Simulation summary

r2SCAN+rVV10 with HSE06 band edges gives As on the S site (As_S) in ordered GeSe₀.₂₅S₀.₇₅ (P1̄, no. 2) (ordered-alloy cell, site 2i, Ge coordination number 3, mean interatomic distance to these Ge atoms 2.44 Å) (remark: a charge may not be stable; a further charge may be stable; this method missed its lab check) a highest stable charge state of 1 e and a lowest stable charge state q of -1 e.
DD-PBE0 on HSE06 geometries predicts that a La–Y defect pair (La_Al–Y_Al) in alpha-Al₂O₃ (charge +2, spin 1, about C1 symmetry, nucleus: Y with 9 O at 2.03 to 2.83 Å, part of the defect, 6.12 Å from the atom with the most spin) (remark: the isotropic part lacks core polarization) has an isotropic HFCC of ⁸⁹Y of 3.79 MHz and an A_dip(⁸⁹Y) (A∥ = A_iso + 2A_dip) of -0.17 MHz.
r2SCAN + one-dimensional multiphonon theory with HSE06 coupling predicts that W on the Ge site (W_Ge) in rutile GeO₂ (total magnetic moment 1 μB for q = +1 and 2 μB for q = 0) (remark: one charge would lose its carrier to a band; other routes probably dominate; depends on where the coupling is taken; such values missed their lab check badly, and real capture can be far faster) has a direct NMP electron capture cross section, 300 K, charge state +1 of 2.3e-22 cm².
r2SCAN gives oxygen displaced off-center from the ruthenium lattice site in Ru (P6₃/mmc, no. 194) a ΔV_rel, 216-site supercell of 0.3 Å^3, a shortest defect–Ru distance of 1.97 Å and a displacement of the O defect atom from its site center of 1.00 Å.